DFT results

amorphous oxide of Ga and Zn in the atomic ratio 2:1, Ga atom (bonded to 5 O; to 4 O without the defect; 3.34 Å from the defect) at an O vacancy (charge 0; the missing O was bonded to 2 Ga and 1 Zn; nearest metals Zn at 1.5 Å, Ga at 1.6 Å, Ga at 1.8 Å, Ga at 3.1 Å and Ga at 3.3 Å) / DFT (r2SCAN) (remark: such values missed their lab check; a learned potential made the glass) / C_Q(⁷¹Ga): -13.8 MHz / EFG tensor asymmetry: 0.35
amorphous In-Zn oxide (In:Zn = 1:5), interstitial H (charge 0; as H on metal; nearest metals Zn at 1.7 Å, Zn at 1.7 Å, Zn at 2.4 Å, Zn at 2.7 Å and Zn at 2.8 Å) / hybrid DFT (HSE06) (remark: not checked against measurements; a learned potential made the glass) / energy of this form relative to the mean of the charge states either side, positive when it is never stable, counting only the hydride at -1: 2.04 eV
freestanding (101)-oriented tetragonal Hf0.5Zr0.5O2 (P42/nmc) thin film with a thickness of 6 cation layers, indexed on a 3.6 × 3.6 × 5.2 Å cell, Hf and Zr in alternate planes, with 2 H2O taken up on each face, doped with 2 Y for Hf and 1 O vacancy per 45 Å² cell, dopants in the outermost cation layer at the face with the higher vacuum level before doping / PBEsol on r2SCAN+rVV10 geometries (remark: the same calculation in r2SCAN+rVV10 missed its lab check) / segregation energy relative to the middle of the film (negative = favorable): -0.280 eV per Y
nitrided SiO2/4H-SiC (polar faces), C atom (bonded to 4 Si at 1.86 to 1.92 Å; 2.4 Å from the defect's centre; 3.3 Å into the 4H-SiC from the interface at the C face (000-1) of 4H-SiC) at interstitial H (charge -1; 2.1 Å into the 4H-SiC from the interface at the C face (000-1) of 4H-SiC) in a stack / PBEsol ΔSCF on HSE06 geometries (remark: atoms' shifts narrowly missed their lab check; one small model of the interface) / C 1s chemical shift relative to the same atom in the absence of the defect: -0.65 eV / initial-state part of the defect-induced C 1s BE shift (same atom, with vs. without the defect): -0.69 eV / final-state (screening) contribution to the C 1s binding energy shift relative to the same atom in the defect-free structure: 0.04 eV